We ran ωB97M-V//ωB97X-D3(BJ) on the gas-phase dissociation CrO2(OH)(OtBu)⁻ → CrO(OH)(OtBu)⁻ + O (remark: not checked against measurements; the double hybrid and the other functionals disagree) and found that its ΔE_diss(0 K) is 5.05 eV.
We ran r2SCAN+rVV10 on the band of the Al-N stretch of NH2 bonded to Al (mixed with the motion of the slab's own bonds; rock of NH2 bonded to Al; 5 modes per cell) at the reacting site after the step N-H* + HfCl4 → N-HfCl3* + HCl on AlN(10-10) surface with each top-layer Al capped by one NH2 and each top-layer N by one H (0.9 nm² cell) (remark: the product may have lower forms) and found that its average length of the bonds undergoing the stretching vibration is 1.819 angstrom.
When an N dangling bond (backed by two Si) near the interface of Si3N4 on the polar faces of Al0.25Ga0.75N (2.8 Å into the amorphous Si3N4 from interface 1, the metal face, (0001), of Al0.25Ga0.75N against Si3N4) is calculated with TASK (remark: one site in one model; shallow levels aren't counted), the lowest-energy charge state with the Fermi level at the Al0.25Ga0.75N valence band edge is 1 e and the thermodynamically stable charge state at EF = E_CBM in Al0.25Ga0.75N is -1 e.
When an N atom (bonded to 3 C, and to Si of the surface) of intact adsorbed NMe3 on F/a-SiO2 at 4.1 F atoms nm⁻² (coverage 0.69 per nm²) is calculated with HSE06 ΔSCF on r2SCAN+rVV10 geometries (remark: not checked against measurements; one small patch, and a learned potential made the glass; the surface is metastable, as it has a lower form), the core-level N 1s binding-energy shift (relative to N bonded to 3 C in gaseous NMe3) is 2.04 eV.